Calculated properties

compound & system & theory & remark & result \\
\hline
a-SiO2, surface OH number density = 4.1 per nm² & etch step (*O)3SiF + HF(g) + NH3(g) → (*O)2SiF2 + *OH + NH3(g) (HF breaking the Si-O back bond, with NH3 as the proton's relay), at a site where one Si atom starts bonded to F at 1.59, O at 1.60, O at 1.63, O at 1.63 Å, 1.45 nm² cell & ωB97M-V//r2SCAN+rVV10 with a CCSD(T) cluster correction & r2SCAN+rVV10 missed its lab check on barriers; one patch of a glass that a learned potential made; one site of one small amorphous model; the reference surface relaxed to a lower form; the surface is metastable, as it has a lower form & activation barrier (from the adsorbed state) 0.54 eV; transition-state energy (relative to the separated reactants) -0.87 eV; reverse barrier (from the adsorbed products) 0.81 eV \\
CoCl2(10-14) with one added CoCl2 unit & reaction Co* + 2 Cl* + 2 NMe3(g) → CoCl2(NMe3)2(g) at the added Co atom (originally bonded to 4 Cl), 1.49 nm² cell & HSE06-D3(BJ)//r2SCAN+rVV10 & not checked against measurements & overall reaction energy per atom removed -1.19 eV \\